When the (010) W2Mo surface in Cmmm (14.3 Å thick film) is calculated with DFT-r2SCAN (remark: doubtful: it includes the strain energy of another functional's geometry), the surface energy σ is 3.98 J/m^2. When the (010) β-ZrSi surface in Cmcm (14.8 Å thick film) is calculated with DFT (LDA) (remark: doubtful: it includes the strain energy of another functional's geometry), the surface energy σ is 2.35 J/m^2. We ran DFT (LDA) on the (0001) surface of hcp La in P63/mmc (6.0 Å film) and found that its surface energy σ is 0.79 J/m^2. We ran DFT-PBE on the (010) surface of TaNbO5 in Cm (5.8 Å film) (remark: doubtful: it includes the strain energy of another functional's geometry) and found that its surface energy σ is 0.59 J/m^2. We ran DFT-PBE on the (001) surface of NbAl12 in Im-3 (11.4 Å film) (remark: doubtful: it includes the strain energy of another functional's geometry) and found that its surface energy σ is 1.03 J/m^2. When the (0001) A-type Sc2O3 surface (5.5 Å thick film) is calculated with DFT-PBEsol, the surface energy σ is 0.61 J/m^2. We ran DFT (LDA) on the (110) YSc3InN5 surface in I4mm (4.6 Å thick film) (remark: doubtful: it includes the strain energy of another functional's geometry) and found that its surface energy σ is 1.22 J/m^2. When the (101) D0c Pt3Al surface (6.7 Å thick film) is calculated with PET-OMAD-S (machine-learned potential), the surface energy σ is 1.70 J/m^2.